First-principles data

| Compound | Space group | Case | Method | Remark | Result |
|---|---|---|---|---|---|
| 4H-SiC | P63mc | Sb on C's site, 4H polytype, hexagonal (h) C site, neutral, 1 unpaired electron, averaged over directions | PBEsol (partly with r2SCAN force constants) + T-matrix and Boltzmann transport | the same calculation in r2SCAN missed its lab check; leaves out scattering by the defect's spin or reorientation; from a small supercell, whose images affect the defect strongly; sensitive to a small gap between the defect's levels | defect concentration nd that lowers κL by 10% at room temperature 1.1e+18 cm^-3; defect concentration nd that lowers κL by 50% at room temperature 2.8e+19 cm^-3 |
| bixbyite indium oxide | - | N_O, +3 charge state with 2 unpaired spins, nitrogen displaced from the lattice site on relaxation, excluding scattering by free carriers | PBEsol (partly with r2SCAN force constants) + T-matrix and Boltzmann transport | the same calculation in r2SCAN missed its lab check on dopants that give free carriers; the defect's scattering is probably a little low; leaves out scattering by the defect's spin or reorientation; rough, as an atom is too loosely held to be harmonic | defect concentration nd that lowers κL by 10% at room temperature 8.4e+18 cm^-3; defect concentration nd that lowers κL by 50% at room temperature 1.7e+20 cm^-3 |
| carbon (C) | Fd3̄m | Al_C, charge state +1, 2 unpaired electrons, free-carrier scattering neglected | r2SCAN + T-matrix and Boltzmann transport | this method missed its lab check on dopants that give free carriers; leaves out scattering by the defect's spin or reorientation; rough, as its spin state depends on the k-points; sensitive to a small gap between the defect's levels | defect concentration nd that lowers κL by 10% at room temperature 1.4e+18 cm^-3; defect concentration nd that lowers κL by 50% at room temperature 2.2e+19 cm^-3 |
| MgO | Fm-3m | Ca on Mg's site, neutral | r2SCAN + T-matrix and Boltzmann transport | this method missed its lab check | defect concentration nd that lowers κL by 10% at room temperature 8e+19 cm^-3 |
| silicon (Si) | - | Al_Si, charge state -1, free-carrier scattering neglected | r2SCAN + T-matrix and Boltzmann transport | this method missed its lab check on dopants that give free carriers | defect concentration nd that lowers κL by 10% at room temperature 4.7e+19 cm^-3 |
| cubic aluminum phosphide | - | Hᵢ, charge state +1, free-carrier scattering neglected | r2SCAN + T-matrix and Boltzmann transport | this method missed its lab check on dopants that give free carriers; the defect's scattering is probably a little low; rough, as an atom is too loosely held to be harmonic | defect concentration nd that lowers κL by 10% at room temperature 1.8e+18 cm^-3; defect concentration nd that lowers κL by 50% at room temperature 4.9e+19 cm^-3 |
| zinc oxide (ZnO) | - | Ge_Zn, charge state +2, free-carrier scattering neglected, directionally averaged | PBEsol (partly with r2SCAN force constants) + T-matrix and Boltzmann transport | the same calculation in r2SCAN missed its lab check on dopants that give free carriers; the defect's scattering is probably a little low | defect concentration nd that lowers κL by 10% at room temperature 3.7e+19 cm^-3; defect concentration nd that lowers κL by 50% at room temperature 5.3e+20 cm^-3 |
| indium nitride (InN) | - | vacant In lattice site, charge state -3, free-carrier scattering neglected, directionally averaged | PBEsol (partly with r2SCAN force constants) + T-matrix and Boltzmann transport | the same calculation in r2SCAN missed its lab check on dopants that give free carriers; the defect's scattering is probably a little low; the host's gap nearly or wholly closes in this functional; a lower structure may have been missed; this charge state may not be the stable one | defect concentration nd that lowers κL by 10% at room temperature 2.1e+18 cm^-3; defect concentration nd that lowers κL by 50% at room temperature 2.8e+19 cm^-3 |
| aluminum nitride (AlN) | - | Hᵢ, charge state +1, free-carrier scattering neglected, directionally averaged | PBEsol (partly with r2SCAN force constants) + T-matrix and Boltzmann transport | the same calculation in r2SCAN missed its lab check on dopants that give free carriers; the defect's scattering is probably a little low; rough, as an atom is too loosely held to be harmonic | defect concentration nd that lowers κL by 10% at room temperature 1.8e+18 cm^-3; defect concentration nd that lowers κL by 50% at room temperature 4.7e+19 cm^-3 |
| c-boron nitride | - | Liᵢ, charge state +1, free-carrier scattering neglected | PBEsol (partly with r2SCAN force constants) + T-matrix and Boltzmann transport | the same calculation in r2SCAN missed its lab check on dopants that give free carriers; the defect's scattering is probably a little low | defect concentration nd that lowers κL by 10% at room temperature 2.7e+19 cm^-3; defect concentration nd that lowers κL by 50% at room temperature 4.9e+20 cm^-3 |
| alpha-Al2O3 | R-3c | K on Al's site, charge -2, K relaxed off the site, no free-carrier scattering, averaged over directions | r2SCAN + T-matrix and Boltzmann transport | this method missed its lab check on dopants that give free carriers; the defect's scattering is probably a little low | defect concentration nd that lowers κL by 10% at room temperature 2.6e+19 cm^-3; defect concentration nd that lowers κL by 50% at room temperature 4.6e+20 cm^-3 |
| cubic boron arsenide | F4̄3m | Sb_B, q = +1, 1 unpaired spin, without phonon-carrier scattering | HSE06 (partly with r2SCAN force constants) + T-matrix and Boltzmann transport | the same calculation in r2SCAN missed its lab check on dopants that give free carriers; leaves out scattering by the defect's spin or reorientation; from a small supercell, whose images affect the defect strongly | defect concentration nd that lowers κL by 10% at room temperature 4.2e+17 cm^-3; defect concentration nd that lowers κL by 50% at room temperature 4.4e+18 cm^-3 |
| gallium arsenide (GaAs) | - | Sb_Ga, electrically neutral | r2SCAN + T-matrix and Boltzmann transport | this method missed its lab check; rough, as its electronic state depends on the k-points | defect concentration nd that lowers κL by 10% at room temperature 1.6e+18 cm^-3; defect concentration nd that lowers κL by 50% at room temperature 4.2e+19 cm^-3 |
| indium phosphide (InP) | - | Liᵢ, charge state +1, free-carrier scattering neglected | HSE06 (partly with r2SCAN force constants) + T-matrix and Boltzmann transport | the same calculation in r2SCAN missed its lab check on dopants that give free carriers; the defect's scattering is probably a little low | defect concentration nd that lowers κL by 10% at room temperature 1.8e+19 cm^-3; defect concentration nd that lowers κL by 50% at room temperature 2.8e+20 cm^-3 |
| indium gallium zinc oxide (ZnInGaO₄) | R3m | Li_In, ordered structure, charge state -2, phonon-carrier scattering neglected, directionally averaged | HSE06 (partly with r2SCAN force constants) + T-matrix and Boltzmann transport | the same calculation in r2SCAN missed its lab check on dopants that give free carriers; the defect's scattering is probably a little low; the real, disordered material conducts heat much less well; rough, as an atom is too loosely held to be harmonic | defect concentration nd that lowers κL by 10% at room temperature 3.1e+19 cm^-3; defect concentration nd that lowers κL by 50% at room temperature 5e+20 cm^-3 |